DFT results

- cubic MgAl2O4(100) on top of tetragonal BaHfN2(001): r²SCAN+rVV10 with HSE06 band edges valence band offset of MgAl2O4 with respect to BaHfN2 -3.73 eV, conduction band offset of MgAl2O4 with respect to BaHfN2 1.39 eV
- P-31m Li2ZrF6(10-10) on R-3c Al2O3(01-12): r²SCAN+rVV10 with HSE06 band edges valence band offset of Li2ZrF6 with respect to Al2O3 -3.70 eV, conduction band offset of Li2ZrF6 with respect to Al2O3 -2.92 eV